NbGaF6 in R-3, Zr substituting for Nb, 1 in 4 | DFT-PBEsol (remark: doubtful) | net spin moment of the cell 1 μB